the gas-phase ligand-exchange reaction RuH3F2 + SiH4 → RuH4F + SiH3F was studied in ωB97X-D3(BJ), where its internuclear separation of the reacting Ru–F bond in the first reactant equals 1.89 Å, its Ru–F Mayer bond order in the first reactant (reacting bond) equals 0.75, its Hirshfeld charge of Ru in the first reactant equals 0.59 e, its length of the silicon–hydrogen bond that reacts in the second reactant equals 1.48 Å, its Mayer's bond order for the reacting silicon-hydrogen bond in the second-listed reactant equals 0.96 and its q(Si) (Hirshfeld, second reactant) equals 0.29 e.
A Cl atom (bonded to Ge, and to Ir of the surface; one of 3 alike) of intact adsorbed GeCl4 on bare Ir(111) (coverage 0.98 per nm²) was studied in r²SCAN+rVV10 (remark: partly dissociated, with a bond stretched by over 18%; at best metastable, as a reacted form is lower), where its Cl-Ge bond distance equals 2.55 Å, its Cl–Ir bond length to the surface equals 2.39 Å and its perpendicular height above the outermost heavy atom of the adsorbate-free substrate equals 2.5 Å.
Within PBEsol ΔSCF on r²SCAN+rVV10 geometries, a Cl atom (bonded to 3 Mo of the surface; one of 4 alike) of reacted GeCl4 (split into Ge (on Mo) and 4 × Cl (on Mo)) on bare (110)-oriented molybdenum surface (at a coverage of 0.89/nm²) (remark: not checked against measurements; other products may be lower) is found to have a ΔBE(Cl 2p3/2) vs. Cl bonded to Ge in GeCl4(g) (adsorbate-free surface work function Φ added) of -2.40 eV.
lithium- and vanadium-codoped wurtzite AlN, with 12.5% and 12.5% of cation sites occupied, respectively (zero external stress, single Al36Li6V6N48 SQS cell, concerted ferroelectric switching via layered hexagonal geometry) was studied in r²SCAN+rVV10 (remark: not checked against measurements; a structure wasn't relaxed in its final electronic state; a structure has almost no gap, so the k-mesh may be too coarse; an electronic state is unsure), where its transition-state energy for polarization switching, relative to the initial polar state equals 57.2 meV per formula unit and its energy of the switched state referenced to the as-built state, dopants staying on the same sites equals -14.7 meV per formula unit.
Within HISS, the vacancy–F complex (V_Si–F_i) in 4H-SiC (at the h site of Si, total magnetic moment 0 μ_B for q = +1 and 1 μ_B for q = 0) (remark: the same atoms are lower as another defect; the spin is unsure; such values missed their lab check) is found to have a relaxation energy in charge state +1, from the equilibrium geometry of charge state 0 of 0.45 eV, a Huang–Rhys factor in charge state +1, starting from the geometry of charge state 0 of 9.1, an effective phonon energy at charge +1, +1/0 configuration coordinate of 43 meV, a relaxation energy in charge state 0, from the equilibrium geometry of charge state +1 of 0.51 eV, a Huang–Rhys factor in charge state 0, starting from the geometry of charge state +1 of 10 and an effective phonon energy at charge 0, +1/0 configuration coordinate of 43 meV.
An O atom (bonded to 4 In; 2.62 Å from the defect) at an O vacancy holding one H (charge +1; as H on metal; the missing O was bonded to 2 In and 2 Zn; nearest metals Zn at 1.5 Å, In at 2.2 Å, In at 2.3 Å, Zn at 2.3 Å and Zn at 3.4 Å) in amorphous In-Ga-Zn oxide (In:Ga:Zn = 3:1:1) was studied in LAK on r²SCAN geometries (remark: such values missed their lab check; a learned potential made the glass; the sign means little, as η is near 1), where its ¹⁷O quadrupolar coupling constant C_Q equals 1.42 MHz.
H3O⁺-assisted cleavage of the Ga–N bond by HF in water for the GaF2(H2O)-NHGa(OH)2(H2O) cluster model of GaN (reactants plus 3 explicit H2O, preformed etchant complex conc. 1 M, incoming group attaches to the metal first) was studied in ωB97M-V/SMD//B3LYP-D4 (remark: this method missed its lab check; includes the metal's uptake of water; the metal may hold too few waters; forms with a further bridge, which can be much lower, were left out), where its electronic complexation energy (reactant complex minus separated reactants) equals -138.1 kJ mol⁻¹, its ΔE_elec of TS1 (Ga–F formation, H transfer) vs. separated reactants equals -121.7 kJ mol⁻¹, its electronic energy, with respect to the isolated reactants, of the intermediate with the bond unbroken and a new group other than H2O bound to the metal centre equals -155.2 kJ mol⁻¹, its electronic energy of TS2 (Ga-N bond cleavage and H transfer) relative to the separated reactants equals -85.4 kJ mol⁻¹ and its Eel(product complex) − Eel(separated reactants) equals -178.2 kJ mol⁻¹.
Within r²SCAN with HSE06 band edges, a Pd interstitial defect (Pd_i) in BN in F-43m, #216 (optimal growth conditions for doping, Pd at 0 eV on a chemical-potential scale where the pure element is 0) (remark: a lower state may be missing; not checked against measurements) is found to have an E_form at the VBM (q = +1) of 16.59 eV.
Within r²SCAN on r²SCAN+rVV10 geometries, an S atom (in F3S, which has no bond to the surface; bonded to 3 F) of reacted SF6 (split into F3S (with no bond to the surface) and 3 × F (on Cu)) on bare (100)-oriented copper surface (at a coverage of 0.99/nm²) (remark: other products may be lower) is found to have a Bader effective charge of sulfur in the ground state of 2.62 e.
A surface Cu atom (bonded to O, and to O of the adsorbate; 0.6 Å below the adsorbate-free surface's top heavy atom) beside reacted MeSO3H (split into CH3O3S (on Cu) and H (on O)) on pristine Cu2O(111) (at a coverage of 0.81/nm²) was studied in r²SCAN+rVV10 (remark: another termination may be more stable; the surface is metastable, as it has a lower form; includes a rearrangement of the slab; other products may be lower), where its Cu-O bond distance equals 1.84 Å and its Cu–O(ads) bond length equals 1.86 Å.
Substitutional Fe on the Pb site (FePb) in orthorhombic PbZrO3 (at the 4g position with 4 O nearest neighbors at 2.50 Å on average) was studied in HSE06, where its dNN(Fe–O) at q = +3 equals 1.79 Å, its magnitude of the Fe displacement from its lattice site for defect charge +3 equals 1.94 Å, its dNN(Fe–O) at q = +2 equals 1.77 Å, its magnitude of the Fe displacement from its lattice site for defect charge +2 equals 1.55 Å, its dNN(Fe–O) at q = +1 equals 1.81 Å and its magnitude of the Fe displacement from its lattice site for defect charge +1 equals 1.33 Å.
Within rev-vdW-DF2, the reaction iPr-dad* → CH3CH(CH3)NCHCH* + CH3CH(CH3)N* on Al-terminated NiAl(100) (iPr-dad: 1,4-diisopropyl-1,4-diazabutadiene) is found to have a breaking N-C bond distance at the TS of 2.30 Å, a rigid-slab imaginary frequency at the first-order saddle point, given as a positive number of 275 1/cm, a Q_ads^TS (Bader, net) of -3.27 e and an E_ZPE(TS) − E_ZPE(IS) of -0.07 eV.
antipolar orthorhombic (Pbca) Hf0.5Zr0.5O2 with Sc on 3.12% of the cation sites and F on 1.56% of the anion sites (stress-free, one quasi-random Zr16Hf15ScO63F cell) was studied in HSE06 on r²SCAN+rVV10 geometries (remark: not checked against measurements), where its calculated Eg (counting any defect levels) equals 5.66 eV.
Within r²SCAN, an O atom (bonded to 3 In and 1 Zn; 3.06 Å from the defect) at interstitial H (charge -1; as a hydroxyl; nearest metals Zn at 2.2 Å, In at 2.3 Å, In at 2.4 Å, In at 2.6 Å and Zn at 2.7 Å) in amorphous In-Zn oxide (In:Zn = 2:1) (remark: not checked against measurements; a learned potential made the glass; it may ionize in a larger cell; metals trap two of the electrons, and in HSE06 such forms are almost never as stable as charge +1; includes a lasting rearrangement of the glass; without the cell's charged background, about 0.2 eV higher per unit of positive charge; with the core hole its sign may differ) is found to have an O 1s binding energy shift in the initial-state approximation, relative to the O mean in the pristine film of 0.49 eV and an initial-state contribution to the O 1s binding energy shift, referenced to the same atom with no defect present of 0.23 eV.
Ba on Hf's site next to C on O's site in monoclinic HfO2 in P21/c (charge +2, on the O site with 3 Hf at 2.04 to 2.14 Å) was studied in r²SCAN, where its atoms-in-molecules (AIM) charge of one oxygen atom 3.5 Å from the defect's center equals -1.28 e, its atoms-in-molecules (AIM) charge of one oxygen atom 3.6 Å from the defect's center equals -1.33 e, its atoms-in-molecules (AIM) charge of one oxygen atom 4.0 Å from the defect's center equals -1.35 e, its atoms-in-molecules (AIM) charge of one oxygen atom 4.2 Å from the defect's center equals -1.34 e, its atoms-in-molecules (AIM) charge of one oxygen atom 4.5 Å from the defect's center equals -1.31 e and its atoms-in-molecules (AIM) charge of one oxygen atom 4.6 Å from the defect's center equals -1.32 e.
Within r²SCAN with a full core hole, an O atom (of a hydroxyl; neighbours Zn at 2.04 Å (which has 4 O), Zn at 2.05 Å (4 O), Zn at 2.12 Å (4 O); H at 0.979 Å; 0.98 Å from the defect) at interstitial H (charge +1; as a hydroxyl; nearest metals Zn at 2.3 Å, Zn at 2.4 Å, Ga at 2.5 Å, Zn at 2.5 Å and Zn at 2.5 Å) in amorphous Ga-Zn-O with Ga:Zn = 1:2 (remark: such values missed their lab check; a learned potential made the glass) is found to have an O K-edge absorption onset shift relative to the same atom without the defect of 2.23 eV and an E_centroid(with defect) − E_centroid(without defect) for the same atom's O K-edge absorption of 0.72 eV.
Within DLPNO-CCSD(T)/CBS//B3LYP-D4 plus ωB97M-V/SMD solvation, the aqueous cleavage of the Si-Si bond of SiH(SiH3)(OH)-SiH3 (a cluster model of silicon) by F⁻ with NH4⁺ (3 further explicit waters, etchant at 1 mol/L, its parts already together, an alternative to the lowest path found, associative path) (remark: this method missed its lab check) is found to have a ΔG‡ at 25 °C (maximum rise in G from the reactants or any prior minimum) of 70.8 kJ mol⁻¹.
a t-ZrO2 (110) slab in vacuum (P42/nmc, 6 cation layers) (indexed in a 3.6 × 3.6 × 5.2 Å basis, double-sided HCl adsorption, 2 per side per 26 Å² cell) was studied in LDA on r²SCAN+rVV10 geometries (remark: not checked against measurements; the bare film is only metastable; it may have no barrier to the lower form; only metastable), where its [E(slab + n HCl) − E(bare slab) − n E(HCl)]/n equals -1.994 eV.
The Mg–K complex (Mg_Si–K_i) in quartz (SiO2) in P3221, #154 (charge 0, spin 1/2, about C1 symmetry, nucleus: Mg with 4 O at 1.82 to 2.03 Å, part of the defect, 1.88 Å from the atom with the most spin) was studied in DD-PBE0 on HSE06 geometries (remark: HSE06, which gave the structure, may spread the hole too far), where its e²qQ/h for ²⁵Mg equals 20.7 MHz and its atomic spin population (Voronoi partitioning) equals -0.009 electrons.
The reaction C3H8(g) → CH(CH3)2* + H* (dissociative adsorption; CH(CH3)2 goes to the Al atom and H to the N atom) at two bonded surface atoms (bare Al and bare N) on clean AlN(11-20) (1.07 nm² cell) was studied in r²SCAN+rVV10 (remark: this method missed its lab check on barriers), where its activation energy Ea measured from the adsorbed state equals 1.46 eV, its saddle-point energy relative to the reactant asymptote equals 0.89 eV, its activation energy of the backward reaction equals 1.51 eV and its overall activation energy (maximum energy increase from any state to any later state) equals 1.46 eV.
Within r²SCAN, tetragonal (P42/nmc) ZrO2 with Ho on 6.25% of the cation sites and compensating vacancies on 1.56% of the O sites (stress-free, one quasi-random Zr30Ho2O63 cell) (remark: not checked against measurements) is found to have a pseudocubic lattice parameter, shortest axis of 5.109 Å, a bpc (apc ≤ bpc ≤ cpc) of 5.114 Å and a pseudocubic long-axis length of 5.207 Å.
Within r²SCAN, a Zn atom (bonded to 4 O; 3.64 Å from the defect) at an O vacancy (charge +2; the missing O was bonded to 2 Ga and 1 Zn; nearest metals Zn at 2.0 Å, Ga at 2.4 Å, Ga at 3.0 Å, Zn at 3.5 Å and In at 3.6 Å) in amorphous In-Ga-Zn-O (In:Ga:Zn = 1:4:1) (remark: not checked against measurements; a learned potential made the glass; without the cell's charged background, about 0.2 eV higher per unit of positive charge; with the core hole its sign may differ) is found to have a Zn 1s binding energy shift in the initial-state approximation, relative to the Zn mean in the pristine film of 0.37 eV and an initial-state contribution to the Zn 1s binding energy shift, referenced to the same atom with no defect present of 0.15 eV.
Within ωB97X-D3(BJ), the gas-phase abstraction reaction of Ta(CH3)3Cl2 with CF3 to give Ta(CH2)(CH3)2Cl2 and CHF3 is found to have an entropy of activation at 298 K with respect to the free reactants (doublet channel, 1 bar standard state) of -148.9 J/(mol K) and a zero-point energy correction to the activation enthalpy from separated reactants (doublet pathway) of -9.9 kJ mol⁻¹.
Within r²SCAN with a full core hole, an O atom (neighbours Ga at 1.85 Å (which has 4 O), Ga at 1.89 Å (4 O), In at 2.45 Å (5 O)) in amorphous In-Ga-O with In:Ga = 1:2 (quenched sample no. 8, free of defects, convolved with a 1 eV broadening function, energies calibrated on the observed peak of ZnO) (remark: such values missed their lab check; a learned potential made the glass) is found to have a photon energy at which the O K-edge absorption cross section first reaches 0.25 Mb of 532.21 eV, an E_centroid (O K-edge XAS, 528–548 eV) of 538.40 eV, an energy position of peak 1 of 3 in the O K-edge X-ray absorption near-edge structure of 533.8 eV, an O K-edge absorption peak energy (2nd of 3 peaks) of 535.5 eV and an O K-edge absorption peak energy (3rd of 3 peaks) of 542.8 eV.
Within ωB97M-V/C-PCM//B3LYP-D4, the aqueous oxidation of the Ge-Ge bond of Ge(OGeH3)2(GeH3)-GeH3 (a cluster model of germanium under its native oxide) by H2O2 (3 further explicit waters, etchant at 1 mol/L, multistep oxidation) (remark: this method missed its lab check; in ωB97M-V/SMD it lies below a neighboring minimum, so is no barrier from that side) is found to have a Gibbs free energy of the first transition state (Ge-O bond formation and 2 H transfers) relative to the separated reactants at 25 °C of 90.4 kJ mol⁻¹.
Within PW6B95-D3(BJ)//ωB97X-D3(BJ), the product complex of the gas-phase protolysis NiCp(NO) + HCOOH → Ni(HCOO)(NO) + CpH (singlet state) (remark: not checked against measurements; spin-contaminated) is found to have a ΔH(298 K) relative to separated reactants of 16.1 kJ mol⁻¹.
Within r²SCAN ΔSCF on r²SCAN+rVV10 geometries, a C atom (bonded to 3 H and N; one of 4 alike) of intact adsorbed Mo(NtBu)2(NMe2)2 on Ru(0001), with a quarter layer of O in hcp hollows (2×2) (coverage 0.57 per nm²) (remark: its lab check passed, but had no case like this) is found to have a C 1s core-level binding energy relative to EF (calibrated against one experimental peak) of 284.73 eV.
An In atom (neighbours O at 2.04, 2.20, 2.21, 2.35 and 2.43 Å; H at 1.89 Å; nearest metal Zn at 3.18 Å; 1.89 Å from the defect) at an O vacancy with one H 3.7 Å away (charge +1; as H on metal; the missing O was bonded to 3 In and 1 Zn; the metals nearest to the vacant site are Zn at 1.6 Å, In at 2.1 Å, In at 2.6 Å, Zn at 3.0 Å and In at 3.0 Å) in amorphous In-Ga-Zn-O (In:Ga:Zn = 5:1:3) was studied in HSE06 on r²SCAN geometries (remark: such values missed their lab check, which had only other elements; a learned potential made the glass), where its C_Q(¹¹⁵In) equals -295 MHz and its quadrupolar asymmetry parameter ηQ equals 0.68.
The band of the bend of NH bonded to two Si (the higher in wavenumber of 2 such; 3 modes per cell) at the reacting site after the step N-H* + SiHCl3 → N-SiHCl2* + HCl on NH2/NH-terminated β-Si3N4(0001) (6.0 NH2 nm⁻², 6.0 NH nm⁻²) (cell area 1.5 nm²) was studied in PBEsol (remark: not checked against measurements; the product may have lower forms; rough, from few k-points), where its IR intensity per cell summed over both in-plane directions equals 510 km/mol.
Within RPBE//r²SCAN+rVV10, the reaction Cl(g) → Cl(surface) on Cl/InP(110) with 2.7 Cl atoms nm⁻² adsorbed on the originally clean surface (1.47 nm² surface cell) (remark: r2SCAN+rVV10 missed its lab check on metals; a rebuilt layer, which a real surface needn't reach) is found to have a mean energy change of the reaction on going from zero to this coverage of -2.90 eV.
An O atom (bonded to 1 Ga and 2 Zn; 3.01 Å from the defect) at interstitial H (charge -1; as H on metal; nearest metals Zn at 1.6 Å, In at 1.9 Å, In at 2.8 Å, Ga at 3.1 Å and In at 3.4 Å) in amorphous In-Ga-Zn-O (In:Ga:Zn = 3:2:1) was studied in r²SCAN (remark: such values missed their lab check; a learned potential made the glass; usually not the lowest form at this charge; includes a lasting rearrangement of the glass), where its ¹⁷O quadrupolar coupling constant C_Q equals 4.16 MHz and its quadrupolar asymmetry parameter ηQ equals 0.47.
Within r²SCAN, Sb diffusion via vacancies in OsAl in Pm-3m, #221 (substitutional on the Os site, paired with an Os vacancy, chemical potentials limited by the elemental phases or spontaneous vacancy formation, competing compounds neglected) (remark: this method missed its lab check; an upper bound; diffusion in real samples may be far faster) is found to have an Os-rich activation energy for diffusion via equilibrium vacancies of 4.30 eV and an Al-rich activation energy for diffusion via equilibrium vacancies of 3.42 eV.